Computed values

According to GGA-PBE, a neutral Sn-on-Ge antisite in SnGeSi4 (Imm2) (30-atom cell, from the pure elements) has a defect formation energy of 0.34 eV.

At the GGA-PBEsol level, O-site Cl in zircon-type LaPO4 (1-in-24 replacement) shows a net magnetic moment of the simulation cell (spin only) of 1 μ_B and a highest spin magnetic moment among all atomic sites of 0.277 μ_B.

At the PET-OMAD-S (machine-learned potential) level, the TiAl2(001) surface (I41/amd) (slab thickness = 12.2 Å) shows a surface energy γ of 1.69 J/m2.

At the LDA level, a neutral Zr monovacancy (site 1 of 2) in ordered Hf0.25Zr0.75O2 (P-42m) (24-atom simulation cell) shows a net magnetic moment of the simulation cell (spin only) of 4 μ_B and a highest spin magnetic moment among all atomic sites of 0.652 μ_B.